First-principles data

lithium niobite (NbLiO$_2$), +2% equibiaxial strain in (10-10), other strain components zero / PBEsol / elastic strain energy 8.685 meV/atom / mean biaxial stress (tension positive) 7.036 GPa
hexagonal rubidium gallium germanide RbGaGe [P6$_3$/mmc], in the KGaGe lattice / r2SCAN0 / calculated minimum direct energy gap 1.812 eV